{"formula": "Ni6 adsorbed on clean wurtzite ZnO(10-10)", "case": "lowest-energy isomer identified, without surface reaction", "xc": "PBEsol", "remark": "the same calculation in r2SCAN+rVV10 missed its lab check; rests on an intact structure that is metastable against reacting with the surface", "dissociation energy into adsorbed 3-atom and 3-atom clusters [eV]": 1.44}